Task: estimate the PBEsol result for PdSSe in No. 29.
Answer: lattice constant a 5.710 Å, lattice constant b 5.616 Å, density 6.053 g/cm³, mean distance to the nearest neighbour 2.277 Å and mean distance from S to its 3 nearest neighbours 2.302 Å

Task: estimate the PBE result for In2PSb in R3m.
Answer: formation energy -0.1 eV/atom

Q: What does HSE06@PBE give for a (0001) slab of quartz-type GeO2 (film thickness 5.6 Å)?
A: The theoretical band gap is 4.0 eV.
Measurements on bulk GeO2 (hexagonal, quartz type, P3121) find a band gap of 6.6 eV.

Q: What does PBE+D3(BJ) give for the neutral V_Te defect (site 1 of 2) in Te in No. 5 (referenced to the elemental phases, 24 atoms per supercell, biaxial ε∥ = -2% in (11-20))?
A: The formation energy is 0.8 eV.